First-principles data

compound & system & functional & remark & result \\
\hline
amorphous SiO$_2$ surface with an OH density of 4.1 nm⁻² & reaction [C2H3O2]* + Mo(C6H6)2 → [C2H3O2]Mo(C6H6)* + C6H6 at a full inhibitor layer of acetic acid (bound by AcOH + OH* → C2H3O2* + H2O; 3.4 per nm²), in-plane cell area 1.45 nm² & optB88-vdW//r2SCAN+rVV10 & not checked against measurements; a structure isn't fully relaxed; from a constrained structure, not a true saddle; one patch of a glass that a learned potential made; the slab has a lower form & E$_{TS}$ − E(separated reactants) 0.95 eV \\
low-density a-InGaZnO$_4$ (ρ = 4.75 g/cm³) & O atom (bonded to 1 In, 1 Ga and 1 Zn; 3.66 Å from the defect) at interstitial H (charge -1; as a hydroxyl; nearest metals Ga at 2.3 Å, Zn at 2.4 Å, In at 2.6 Å, Zn at 2.9 Å and In at 3.0 Å) & HSE06 on r2SCAN geometries & such values missed their lab check; a learned potential made the glass; metals trap two of the electrons, and in HSE06 such forms are almost never as stable as charge +1 & ¹⁷O quadrupolar coupling constant C_Q 3.24 MHz \\
gaseous tricarbonyl(1,3-cyclohexadiene)ruthenium (Ru(chd)(CO)3) & C atom (bonded to 2 H and 2 C; one of 2 alike), free gas-phase molecule & HSE06 ΔSCF on r2SCAN+rVV10 geometries & its lab check passed, but lacked some of these elements & C 1s BE (vs. E$_{vac}$, one-point calibration to experiment) 290.58 eV; C 1s BE shift from C with 4 bonded H neighbors in CH$_4$ vapor -0.26 eV \\
Si2H6 adsorbed on bare α-Al2O3(0001) & coverage 0.73 per nm², intact & r2SCAN+rVV10 & at best metastable, as a reacted form is lower in r2SCAN+rVV10 & closest bonding distance of adsorbate H to surface Al 1.95 angstrom; largest change in Si–H bond distance upon adsorption 0.030 angstrom; largest change in Si-Si bond length on adsorption 0.010 angstrom \\